With r2SCAN, we obtain for Br substituting for S (site 1 of 4) in Cd5ZnS4Se2 (P1) (1 in 8) an energy of substitution of 1.13 eV.
Calculations on Br substituting for O (4-fold site) in orthorhombic SrSnO3 (Pnma) (1 in 24) with r2SCAN yield a lattice parameter a of 5.758 Å, a lattice parameter b of 8.448 Å, a unit cell dimension c of 5.763 Å, a mean dopant–neighbour distance over the 2 closest atoms of 2.535 Å and a lattice volume change on a per-atom basis of 5.737 %.
With LDA, we obtain for a neutral vacant bismuth site in YCd2BiO6 (R3, No. 146) (40-atom supercell, elemental reference states) (remark: doubtful: it includes the strain energy of another functional's geometry) an E_f of 11.31 eV.
With HSE06, we obtain for a carbon-for-germanium substitution (4-fold site) in Sn2Ge3SiN8 (Imm2, No. 44) (1/6 substitution) a calculated largest energy gap near the Fermi level of 1.245 eV and a calculated E_gap (HOMO-LUMO) of 1.245 eV.
Calculations on a neutral vacant gold site in Sc5Rh2Au (Fmmm, No. 69) (periodic cell with 32 atoms) with r2SCAN yield an electronic DOS in a window of about ±0.4 eV centered on the Fermi energy of 0.884 states/eV per atom.
Calculations on Rb4Ag2As2SeS7 (P1, No. 1) (two dopants in close proximity) with r2SCAN yield a calculated largest energy gap near the Fermi level of 1.643 eV and a calculated E_gap (HOMO-LUMO) of 1.643 eV.
Calculations on a neutral fluorine interstitial defect in FrRb2Ag3As2 (R-3m, No. 166) (32-atom supercell, elemental reference states) with r2SCAN (remark: doubtful) yield an E_f of -2.90 eV.
With r2SCAN, we obtain for a slab cut parallel to the (11-20) plane of KIrS2 (~11 Å thick, indexed on the ordered crystal's axes, outermost K replaced by Ag) an ionization potential of 5.18 eV.
Calculations on a neutral Si interstitial in TaSi2C3 (Cm) (36-atom cell, from the pure elements) with r²SCAN+SOC (remark: doubtful: it includes the strain energy of another functional's geometry) yield an E_f of 2.57 eV.
Calculations on the (11-20) UCu2P2 surface (P-3m1, No. 164) (film thickness 3.8 Å) with PBEsol+D3(BJ)-ATM yield an electronic DOS in a window of about ±0.2 eV centered on the Fermi energy of 1.367 states/eV per atom, a DOS spin polarization near E_F of 93.55 % and a highest spin moment of any atom of 1.849 μ_B.
With vdW-DF2, we obtain for K substituting for La (12-fold site) in La2Sn5 (P2/m) (1 in 8) an electronic DOS in a window of about ±0.4 eV centered on the Fermi energy of 0.528 states/eV per atom.
Calculations on the (100) surface of YScCu (P4/nmm) (11.1 Å film) with LDA (remark: doubtful: it includes the strain energy of another functional's geometry) yield an E_surf of 1.35 J/m².
With HSE06, we obtain for Ru3As2 (P-3m1, No. 164) an electronic DOS in a window of about ±0.4 eV centered on the Fermi energy of 0.416 states/eV per atom.
Calculations on a neutral vacant bismuth site (next to 3 P and 3 S) in Bi3PS3 (P2_1/m, No. 11) (28-atom supercell, elemental reference states) with PBEsol yield an E_f of 3.08 eV.
Calculations on SnGeSi5C3 (Cm, No. 8) with PET-MAD-S 1.6 (machine-learned potential) yield a formation energy of 0.25 eV per atom.
With r2SCAN, we obtain for BaSrZrMnO6 (F-43m) (remark: not the ground state; doubtful) a m_e* of 0.50 mₑ.
With B3LYP, we obtain for Rb2AgAsS4 (P-1) a calculated largest energy gap near the Fermi level of 3.067 eV and a calculated E_gap (HOMO-LUMO) of 3.067 eV.
With HSEsol+SOC, we obtain for Sr2PtAuAl12 (I4/mmm, No. 139) a calculated band gap of 0.00 eV.
With rev-vdW-DF2, we obtain for hexagonal Ni3Sn an electronic DOS in a window of about ±0.4 eV centered on the Fermi energy of 0.827 states/eV per atom.
With PET-MAD-S 1.6 (machine-learned potential), we obtain for ScZr4N4 (I4/m, No. 87) a formation energy of -1.87 eV per atom.
With PET-OMat-S (machine-learned potential), we obtain for Mg3Zn2 (Immm, No. 71) a cell volume per atom of 19.6 Å³ per atom.
Calculations on a neutral vacant bismuth site in Bi2AsTe (R-3m, No. 166) (periodic cell with 32 atoms) with r2SCAN yield an avg. 1NN radial relaxation around the defect (+ outward, − inward) of 0.043 Å and a displacement d_max of the most displaced host atom of 0.212 Å.
With LDA, we obtain for CuCr2Se4 (I4_1/amd, No. 141) an electronic DOS in a window of about ±0.4 eV centered on the Fermi energy of 0.344 states/eV per atom, a DOS spin polarization near E_F of 67.96 % and a highest spin moment of any atom of 3.060 μ_B. Measurements on CuCr2Se4 (spinel, Fd-3m) find an ordered moment of 2.3179 μB (for Cr, 298 K, B site).
With PBEsol, we obtain for Sr3Au2SnPb3 (Cm, No. 8) a B_0 of 42 GPa.